DFT results

Calculations on Nb10SnPb (#12) (ε = -2.25% along [100], all other strain components zero) with PET-OMAD-S (machine-learned potential) yield a lowest optical-branch frequency at the BZ center (negative for an imaginary mode) of 71.31 cm-1. With r²SCAN, we obtain for Heusler VRu2Si (at 2.5 GPa) (remark: not the ground state) a lowest optical-branch frequency at the BZ center (negative for an imaginary mode) of 262.2 cm-1. With r²SCAN, we obtain for Ba3Sc2S6 (#139) a lowest optical-branch frequency at the BZ center (negative for an imaginary mode) of 44.35 cm-1, an ε∞ (isotropic average) of 5.224 and a static refractive index n(0) averaged over directions of 2.285. Calculations on CuIn2 (#123) with BEEF-vdW yield a lowest optical-branch frequency at the BZ center (negative for an imaginary mode) of 47.70 cm-1.